Calculated properties

At the HSE06 on r2SCAN geometries level, a Zn atom (bonded to 4 O; 3.61 Å from the defect) at an O vacancy (charge +2; the missing O was bonded to 3 Ga; nearest metals Ga at 1.8 Å, Ga at 1.8 Å, Ga at 2.3 Å, Zn at 3.3 Å and Zn at 3.4 Å) in amorphous Ga-Zn oxide (Ga:Zn = 1:1) (remark: such values missed their lab check; a learned potential made the glass; includes a lasting rearrangement of the glass; the sign means little, as η is near 1) shows a C_Q(⁶⁷Zn) of 21.7 MHz.
According to HSE06 on r2SCAN geometries, a Zn atom (bonded to 4 O; 2.43 Å from the defect) at an O vacancy holding two H (charge +2; as one H on metal and a hydroxyl; the missing O was bonded to 1 Ga and 3 Zn; nearest metals Ga at 1.7 Å, Zn at 2.1 Å, Zn at 2.1 Å, Zn at 2.3 Å and Zn at 3.4 Å) in amorphous gallium-zinc oxide (1:5 Ga:Zn) (remark: such values missed their lab check; a learned potential made the glass) has a C_Q(⁶⁷Zn) of 18.5 MHz.
According to LAK on r2SCAN geometries, a Zn atom (neighbours O at 2.04, 2.04, 2.04 and 2.39 Å; H at 1.64 Å; nearest metal Ga at 2.92 Å; 1.64 Å from the defect) at an O vacancy holding one H (charge -1; as H on metal; the missing O was bonded to 1 In, 1 Ga and 1 Zn; nearest metals Ga at 1.6 Å, Zn at 1.7 Å, In at 2.5 Å, Zn at 3.2 Å and Ga at 3.2 Å) in amorphous 1:2:1 indium-gallium-zinc oxide (remark: such values missed their lab check; a learned potential made the glass; metals trap two of the electrons, and in HSE06 such forms are almost never as stable as charge +1) has a C_Q(⁶⁷Zn) of -15.7 MHz and a quadrupolar asymmetry parameter ηQ of 0.40.
At the LAK on r2SCAN geometries level, a Zn atom (bonded to 4 O; to 5 O without the defect; 3.85 Å from the defect) at an O vacancy (charge 0; the missing O was bonded to 1 Ga and 3 Zn; nearest metals Zn at 1.4 Å, Ga at 1.6 Å, Zn at 2.4 Å, Zn at 2.6 Å and Zn at 3.3 Å) in amorphous 1:3:6 indium-gallium-zinc oxide (remark: such values missed their lab check; a learned potential made the glass; includes a lasting rearrangement of the glass) shows a C_Q(⁶⁷Zn) of 11.6 MHz.
According to HSE06 on r2SCAN geometries, a Zn atom (bonded to 4 O; 2.13 Å from the defect) at an O vacancy (charge +2; the missing O was bonded to 1 In and 3 Zn; nearest metals Zn at 2.1 Å, Zn at 2.1 Å, In at 2.5 Å, Zn at 2.8 Å and In at 3.3 Å) in amorphous indium-zinc oxide (1:3 In:Zn) (remark: such values missed their lab check; a learned potential made the glass) has a C_Q(⁶⁷Zn) of -20.8 MHz.
At the LAK on r2SCAN geometries level, a Zn atom (bonded to 5 O; to 4 O without the defect; 2.73 Å from the defect) at an O vacancy holding two H (charge +2; as one H on metal and a hydroxyl; the missing O was bonded to 1 In and 2 Zn; nearest metals Zn at 1.9 Å, Zn at 2.0 Å, In at 2.2 Å, Zn at 2.7 Å and Zn at 3.1 Å) in amorphous In-Ga-Zn oxide (In:Ga:Zn = 5:1:6) (remark: such values missed their lab check; a learned potential made the glass) shows a C_Q(⁶⁷Zn) of 15.8 MHz.
According to LAK on r2SCAN geometries, a Zn atom (bonded to 4 O; 2.46 Å from the defect) at interstitial H (charge +1; as a hydroxyl; nearest metals Zn at 2.5 Å, Ga at 2.6 Å, In at 2.6 Å, In at 2.7 Å and In at 2.7 Å) in amorphous In-Ga-Zn oxide (In:Ga:Zn = 2:3:1) (remark: such values missed their lab check; a learned potential made the glass) has a C_Q(⁶⁷Zn) of 25.1 MHz.
According to r²SCAN, a Zn atom (bonded to 3 O; to 4 O without the defect; 2.57 Å from the defect) at an O vacancy (charge +2; the missing O was bonded to 1 Ga and 3 Zn; nearest metals Ga at 2.1 Å, Zn at 2.4 Å, Zn at 2.4 Å, Zn at 2.6 Å and Zn at 3.3 Å) in amorphous gallium-zinc oxide (1:2 Ga:Zn) (remark: such values missed their lab check; a learned potential made the glass; includes a lasting rearrangement of the glass) has a C_Q(⁶⁷Zn) of 53.1 MHz and a quadrupolar asymmetry parameter ηQ of 0.64.
At the LAK on r2SCAN geometries level, a Zn atom (bonded to 4 O; 3.04 Å from the defect) at interstitial H (charge -1; as H on metal; nearest metals In at 2.0 Å, In at 2.0 Å, Zn at 2.6 Å, Zn at 3.0 Å and Ga at 3.2 Å) in amorphous In-Ga-Zn oxide (In:Ga:Zn = 5:1:3) (remark: such values missed their lab check; a learned potential made the glass; usually not the lowest form at this charge) shows a C_Q(⁶⁷Zn) of -16.4 MHz.
At the LAK on r2SCAN geometries level, a Zn atom (bonded to 4 O at 1.94 to 2.15 Å) in amorphous indium-zinc oxide (1:5 In:Zn) (quenched, defect-free, sample ID 5) (remark: such values missed their lab check; a learned potential made the glass) shows a C_Q(⁶⁷Zn) of -26.3 MHz.
According to HSE06 on r2SCAN geometries, a Zn atom (bonded to 4 O; 3.86 Å from the defect) at an O vacancy holding one H (charge -1; as H on metal; the missing O was bonded to 2 Ga and 1 Zn; nearest metals Ga at 1.5 Å, Ga at 1.6 Å, Zn at 2.0 Å, Ga at 3.5 Å and Zn at 3.5 Å) in amorphous 1:3:2 indium-gallium-zinc oxide (remark: such values missed their lab check; a learned potential made the glass; metals trap two of the electrons, and in HSE06 such forms are almost never as stable as charge +1) has a C_Q(⁶⁷Zn) of 23.0 MHz.
According to LAK on r2SCAN geometries, a Zn atom (bonded to 5 O at 1.95 to 2.18 Å) in amorphous In-Zn oxide (In:Zn = 1:2) (defect-free, quenched sample 4) (remark: such values missed their lab check; a learned potential made the glass) has a C_Q(⁶⁷Zn) of 17.8 MHz.